compound	symmetry	functional	remark	result	experiment
tetragonal Nb6WPt	No. 139	PET-OMAD-S (machine-learned potential)	-	modulus of rigidity (Hill average) 54.43 GPa; modulus of elasticity (Hill average) 148.5 GPa; C11 261.9 GPa; C12 142.7 GPa; C13 141.9 GPa; C33 263.2 GPa	-
tetragonal Sc2HfCu	No. 123	PET-OMAD-S (machine-learned potential)	-	modulus of rigidity (Hill average) 39.88 GPa; modulus of elasticity (Hill average) 102.3 GPa; C11 124.6 GPa; C12 46.44 GPa; C13 63.11 GPa; C33 113.9 GPa	-
tetragonal Hf3Rh2Co	No. 123	PET-OMat-S (machine-learned potential)	-	modulus of rigidity (Hill average) 49.65 GPa; modulus of elasticity (Hill average) 135.7 GPa; C11 221.3 GPa; C12 138.9 GPa; C13 137.9 GPa; C33 258.0 GPa	-
monoclinic ordered Mg0.2Cd0.2Zn0.6Te	No. 8	PET-OMAD-S (machine-learned potential)	-	modulus of rigidity (Hill average) 17.75 GPa; modulus of elasticity (Hill average) 46.88 GPa; ν (Hill average) 0.320; longitudinal wave velocity of the polycrystalline aggregate 3.547 km/s; transverse wave speed c_T in a polycrystalline solid 1.823 km/s; Debye temperature Θ_D from the average sound velocity 195.2 K	-
trigonal Al5InAs6	No. 157	PET-OMat-S (machine-learned potential)	-	modulus of rigidity (Hill average) 36.64 GPa; modulus of elasticity (Hill average) 92.49 GPa; mixing enthalpy with respect to P63mc InAs and P63mc AlAs 3.968 meV/atom; ν (Hill average) 0.262; estimated Vickers hardness (empirical correlation) 5.533 GPa; longitudinal wave velocity of the polycrystalline aggregate 5.355 km/s	-
cubic BaF2	Fm-3m	r2SCAN meta-GGA	-	modulus of rigidity (Hill average) 25.61 GPa; modulus of elasticity (Hill average) 67.42 GPa; C11 94.10 GPa; C12 44.58 GPa; C44 26.20 GPa; ν (Hill average) 0.316	shear modulus 25.1 GPa (fluorite), Young's modulus 65.6 GPa, C11 89.1 GPa (300 K), C12 41 GPa (293 K), C44 25.3 GPa (frankdicksonite, single crystal, 298 K), Poisson's ratio 0.309 (fluorite, 298 K, Hill average, pulse superposition)
BaGa2Te4	Cccm	r2SCAN meta-GGA	-	modulus of rigidity (Hill average) 13.81 GPa; modulus of elasticity (Hill average) 34.53 GPa; ν (Hill average) 0.250; longitudinal wave velocity of the polycrystalline aggregate 2.829 km/s; transverse wave speed c_T in a polycrystalline solid 1.633 km/s; Debye temperature Θ_D from the average sound velocity 163.4 K	-
trigonal ordered Ga0.5Al0.5P0.75Sb0.25	No. 156	SOGGA	-	modulus of rigidity (Hill average) 35.46 GPa; modulus of elasticity (Hill average) 91.98 GPa; C11 123.1 GPa; C12 58.39 GPa; C13 40.40 GPa	-
Bi2SeO6	Ccce	DFT (PBEsol)	-	modulus of rigidity (Hill average) 43.71 GPa; modulus of elasticity (Hill average) 116.3 GPa; ν (Hill average) 0.330; longitudinal wave velocity of the polycrystalline aggregate 4.663 km/s; transverse wave speed c_T in a polycrystalline solid 2.348 km/s	-
hexagonal Ta4AuSiC2	No. 187	MACE-MPA-0 (machine-learned potential)	-	modulus of rigidity (Hill average) 88.30 GPa; modulus of elasticity (Hill average) 231.9 GPa; C11 338.2 GPa; C12 149.6 GPa; C13 154.1 GPa; C33 274.9 GPa	-
cubic La4AsN3	No. 221	MACE-MPA-0 (machine-learned potential)	-	modulus of rigidity (Hill average) 55.86 GPa; modulus of elasticity (Hill average) 140.4 GPa; highest phonon frequency at q = 0 for the cell used in the calculation 257.5 cm⁻¹; ν (Hill average) 0.256; longitudinal wave velocity of the polycrystalline aggregate 5.129 km/s; transverse wave speed c_T in a polycrystalline solid 2.936 km/s	-
tetragonal YNbO4	No. 141	PET-MAD-S 1.6 (machine-learned potential)	-	modulus of rigidity (Hill average) 45.45 GPa; modulus of elasticity (Hill average) 122.3 GPa; C11 232.7 GPa; C12 70.44 GPa; C13 78.22 GPa; C33 268.9 GPa	-
monoclinic CuAg3Bi2O6	No. 7	DFT (PBEsol)	-	modulus of rigidity (Hill average) 20.90 GPa; modulus of elasticity (Hill average) 58.48 GPa; ν (Hill average) 0.399; longitudinal wave velocity of the polycrystalline aggregate 3.819 km/s; transverse wave speed c_T in a polycrystalline solid 1.565 km/s; Debye temperature Θ_D from the average sound velocity 215.7 K	-
monoclinic Sr2Ag2Zn	No. 12	MACE-MPA-0 (machine-learned potential)	-	modulus of rigidity (Hill average) 13.66 GPa; modulus of elasticity (Hill average) 35.33 GPa; ν (Hill average) 0.294; longitudinal wave velocity of the polycrystalline aggregate 2.934 km/s; transverse wave speed c_T in a polycrystalline solid 1.586 km/s; Debye temperature Θ_D from the average sound velocity 173.7 K	-
orthorhombic Cr2Co3Ni3	No. 69	r2SCAN meta-GGA	doubtful: the cells may be in different spin or electronic states, so their differences needn't come from the stated change	modulus of rigidity (Hill average) 95.90 GPa; modulus of elasticity (Hill average) 240.4 GPa; largest local spin magnetic moment μ_spin 2.007 μ_B; mixing enthalpy with respect to Pm-3m CrNi3 and Pm-3m CrCo3 13.67 meV/atom	-
Pb2Sn2S3Se	R-3m	SevenNet-0 (machine-learned potential)	-	modulus of rigidity (Hill average) 11.89 GPa; modulus of elasticity (Hill average) 33.03 GPa; C11 59.95 GPa; C12 48.53 GPa; C13 41.53 GPa; C33 63.31 GPa	-
tetragonal ordered Cs0.25Rb0.75MgP	No. 107	PET-OMat-S (machine-learned potential)	-	modulus of rigidity (Hill average) 16.05 GPa; modulus of elasticity (Hill average) 38.33 GPa; highest phonon frequency at q = 0 for the cell used in the calculation 326.9 cm⁻¹; mixing enthalpy with respect to P4/nmm CsMgP and P4/nmm RbMgP 2.721 meV/atom; ν (Hill average) 0.194; longitudinal wave velocity of the polycrystalline aggregate 3.756 km/s	-
orthorhombic Mg8Au3Sn2	No. 65	MACE-MPA-0 (machine-learned potential)	-	modulus of rigidity (Hill average) 20.64 GPa; modulus of elasticity (Hill average) 53.93 GPa; ν (Hill average) 0.306; longitudinal wave velocity of the polycrystalline aggregate 3.607 km/s; transverse wave speed c_T in a polycrystalline solid 1.905 km/s; Debye temperature Θ_D from the average sound velocity 223.1 K	-
Bi2InS4I	C2/m	DFT (PBEsol)	-	modulus of rigidity (Hill average) 18.07 GPa; modulus of elasticity (Hill average) 43.94 GPa; ν (Hill average) 0.216; longitudinal wave velocity of the polycrystalline aggregate 2.846 km/s; transverse wave speed c_T in a polycrystalline solid 1.714 km/s	-
orthorhombic K2AgAuZrTe4	No. 21	HSE06 hybrid DFT	-	modulus of rigidity (Hill average) 6.04 GPa; modulus of elasticity (Hill average) 16.46 GPa; mixing enthalpy with respect to C222 K2Ag2ZrTe4 and C222 K2Au2ZrTe4 0.617 meV/atom; ν (Hill average) 0.363; longitudinal wave velocity of the polycrystalline aggregate 2.291 km/s; transverse wave speed c_T in a polycrystalline solid 1.064 km/s	-
monoclinic Pt2NiCu3	No. 12	PET-OMat-S (machine-learned potential)	-	modulus of rigidity (Hill average) 68.86 GPa; modulus of elasticity (Hill average) 183.4 GPa; ν (Hill average) 0.332; longitudinal wave velocity of the polycrystalline aggregate 4.484 km/s; transverse wave speed c_T in a polycrystalline solid 2.251 km/s; Debye temperature Θ_D from the average sound velocity 319.5 K	-
monoclinic Ga2SeTe2	No. 8	r2SCAN meta-GGA	-	modulus of rigidity (Hill average) 17.90 GPa; modulus of elasticity (Hill average) 43.96 GPa; ν (Hill average) 0.228; longitudinal wave velocity of the polycrystalline aggregate 3.123 km/s; transverse wave speed c_T in a polycrystalline solid 1.854 km/s; Debye temperature Θ_D from the average sound velocity 196.3 K	-
monoclinic Rh3NiB2	No. 12	PET-OMat-S (machine-learned potential)	-	modulus of rigidity (Hill average) 58.12 GPa; modulus of elasticity (Hill average) 159.8 GPa; ν (Hill average) 0.374; longitudinal wave velocity of the polycrystalline aggregate 5.551 km/s; transverse wave speed c_T in a polycrystalline solid 2.486 km/s; Debye temperature Θ_D from the average sound velocity 370.5 K	-
rhombohedral PdNi7	No. 166	EAM (force field)	-	modulus of rigidity (Hill average) 72.09 GPa; modulus of elasticity (Hill average) 189.7 GPa; C11 294.7 GPa; C12 124.1 GPa; C13 100.5 GPa; C33 301.6 GPa	-
orthorhombic V2Ru	No. 63	MACE-MPA-0 (machine-learned potential)	-	modulus of rigidity (Hill average) 101.6 GPa; modulus of elasticity (Hill average) 267.3 GPa; ν (Hill average) 0.316; longitudinal wave velocity of the polycrystalline aggregate 6.739 km/s; transverse wave speed c_T in a polycrystalline solid 3.495 km/s; Debye temperature Θ_D from the average sound velocity 489.0 K	-
tetragonal Rh3Cu4	No. 139	SevenNet-0 (machine-learned potential)	-	modulus of rigidity (Hill average) 40.27 GPa; modulus of elasticity (Hill average) 112.2 GPa; C11 251.0 GPa; C12 126.8 GPa; C13 156.1 GPa; C33 199.5 GPa	-
HfCo2B2	I4/mmm	SevenNet-0 (machine-learned potential)	-	modulus of rigidity (Hill average) 78.47 GPa; modulus of elasticity (Hill average) 214.5 GPa; C11 315.1 GPa; C12 224.6 GPa; C13 231.4 GPa; C33 442.5 GPa	-
tetragonal PtGaSi	No. 129	MACE-MPA-0 (machine-learned potential)	-	modulus of rigidity (Hill average) 21.48 GPa; modulus of elasticity (Hill average) 60.56 GPa; C11 150.4 GPa; C12 89.76 GPa; C13 101.0 GPa; C33 125.2 GPa	-
Hf9TaNb2O3	P-3m1	SevenNet-l3i5 (machine-learned potential)	-	modulus of rigidity (Hill average) 37.24 GPa; modulus of elasticity (Hill average) 102.6 GPa; highest phonon frequency at q = 0 for the cell used in the calculation 349.0 cm⁻¹; ν (Hill average) 0.378; longitudinal wave velocity of the polycrystalline aggregate 3.836 km/s; transverse wave speed c_T in a polycrystalline solid 1.700 km/s	-
tetragonal Cs2SnCl2I2	No. 139	SevenNet-l3i5 (machine-learned potential)	-	modulus of rigidity (Hill average) 3.84 GPa; modulus of elasticity (Hill average) 10.41 GPa; C11 29.26 GPa; C12 8.13 GPa; C13 4.54 GPa; C33 19.11 GPa	-
AgIn4	I4/m	PET-OMAD-S (machine-learned potential)	-	modulus of rigidity (Hill average) 5.06 GPa; modulus of elasticity (Hill average) 14.70 GPa; C11 68.35 GPa; C12 45.37 GPa; C13 44.56 GPa; C33 53.42 GPa	-
orthorhombic Ca3Au6Si5Ge	No. 42	PET-OMat-S (machine-learned potential)	-	modulus of rigidity (Hill average) 24.92 GPa; modulus of elasticity (Hill average) 68.22 GPa; highest phonon frequency at q = 0 for the cell used in the calculation 427.4 cm⁻¹; mixing enthalpy with respect to I4/mmm CaAu2Ge2 and I4/mmm CaAu2Si2 -0.275 meV/atom; ν (Hill average) 0.368; longitudinal wave velocity of the polycrystalline aggregate 3.747 km/s	-